Computed values

With hybrid DFT (HSE06), we obtain for SeTe₃Zr (#40) a density of states within about 0.2 eV of the Fermi level of 0.111 states/eV per atom, a shear modulus (Hill average) of 25.62 GPa, a Young's modulus (Hill average) of 60.63 GPa, a Poisson's ratio (Hill average) of 0.183, a longitudinal speed of sound in a polycrystal of 3.293 km/s and a transverse speed of sound in a polycrystal of 2.050 km/s. With DFT-LDA, we obtain for L12 NbRu₃ a density of states within about 0.2 eV of the Fermi level of 1.142 states/eV per atom and a mean Fermi velocity of 4.718 10⁵ m/s.